First-principles data

| formula | case | method | remark | G(INT4, adduct) − G(separated reactants) at 25 °C [kJ mol⁻¹] | ΔG(TS5, Si-O breaking) at 25 °C relative to separated reactants [kJ mol⁻¹] | G(product complex) − G(separated reactants) at 25 °C [kJ mol⁻¹] |
|---|---|---|---|---|---|---|
| aqueous hydrolysis of the Si–O bond in the Hf silicate model cluster SiF3-OHf(OH)3 with the assistance of H3PO4 | 3 additional explicit water molecules, 1 M etchant, associative mechanism | ωB97M-V/C-PCM//B3LYP-D4 | this method missed its lab check; includes the metal's uptake of water; the metal may hold too few waters; forms with a further bridge, which can be much lower, were left out | -25.2 | -35.8 | -50.5 |